Computed values

Pu4As3P (space group Pm-3m) / DFT (PBEsol) / magnetic moment per atom: 2.49 μB/atom
MgLaCu2, (10-10) film, about 8 Å thick, with Co for the outermost Cu / DFT (PBEsol) / magnetic moment per atom: 0.21 μB/atom
Pt2CoPdNi12 (space group Fmm2) / revTPSS / magnetic moment per atom: 0.70 μB/atom
Y3Fe2B2N3 (space group I4/mmm) / DFT (PBEsol) / magnetic moment per atom: 0.24 μB/atom
RbMnVBr6(11-20) slab (space group P312), 6.7 Å film / vdW-DF-cx / magnetic moment per atom: 0.78 μB/atom
Hf2FeCu (space group Fm-3m), (110) surface, 4.5 Å film / r2SCAN meta-GGA / magnetic moment per atom: 0.05 μB/atom
TaNbCrRu(110) slab (space group P4mm), 6.6 Å film / DFT (PBEsol) / magnetic moment per atom: 0.24 μB/atom
Fe4Co3Pd (space group I41/amd) / TM / magnetic moment per atom: 2.13 μB/atom
V5MoFe4(110) slab (space group P4/mmm), 8.2 Å film / DFT (PBEsol) / magnetic moment per atom: 0.00 μB/atom
CaRuO3, (001)-oriented slab, about 8 Å thick, with S for the outermost O / DFT (PBEsol) / magnetic moment per atom: 0.07 μB/atom
CrAl4, (101) film, about 12 Å thick ({215} on the underlying tetragonal axes), with Au for the outermost Al / r2SCAN meta-GGA / magnetic moment per atom: 0.63 μB/atom
Rb2ReI6(111) slab (space group Fm-3m), 19.4 Å film / HSE12 (remark: not the ground state) / magnetic moment per atom: 0.33 μB/atom